Calculated properties

Y2Al in Pnma | r2SCAN | volume per atom: 26.8 Å^3/atom
MnPtSb6 in C2/m | r2SCAN | volume per atom: 26.6 Å^3/atom
SmBi2TiNbO9 in P21 | HSEsol | volume per atom: 12.8 Å^3/atom
Sr3Mg7Ga4 in Immm | r2SCAN | volume per atom: 25.3 Å^3/atom